Computed values

formula  space group  theory  formation energy [eV/atom]
In2AlAsSe3  Cm  r2SCAN+rVV10  -0.67
orthorhombic Ti2MoN4  Cmcm, #63  r2SCAN meta-GGA  -1.32
orthorhombic Al2WO6  Pbcn, #60  r2SCAN+U  -2.85
monoclinic ZnBe3Mo4N8  Pm, #6  DFT (PBEsol)  -0.76
La3Y2Si5  Cmcm  r2SCAN meta-GGA  -0.83
monoclinic Tc4Os3Al  C2/m, #12  r2SCAN meta-GGA  -0.15
monoclinic CrBi3As  Cc, #9  r2SCAN+rVV10  0.14
trigonal Ti4CO2  P-3m1, #164  r2SCAN+rVV10  -1.85
cubic La2Tc2O7  Fd-3m, #227  r2SCAN meta-GGA  -2.68
AlHfO2(BO3)  Cc  r2SCAN meta-GGA  -3.24
orthorhombic Mn5AgAs2  Amm2, #38  r2SCAN+rVV10  -0.20
orthorhombic Sn4C  Cmcm, #63  r2SCAN meta-GGA  0.07